Simulation summary

When CaRuO3 (calcium ruthenium trioxide) (R-3) is calculated with r2SCAN meta-GGA, the energy offset ΔE to the next same-spin valence band is 0.69 eV. When Cu2MnO5 (C2/m) is calculated with r2SCAN+U, the calculated Eg is 0.3 eV.